Simulation summary

- polar orthorhombic (Pca21) HfO2 with Sn on 6.25% of the cation sites, clamped to the polar phase's (111) plane at 0% biaxial strain, in its own lowest orientation, one quasi-random Hf30Sn2O64 cell: r²SCAN+rVV10 effective coordination number of Sn 6.6, mean bond length of Sn 2.116 Å, effective coordination number of Hf 6.8, mean bond length of Hf 2.131 Å, effective coordination number of O 3.4, mean bond length of O 2.129 Å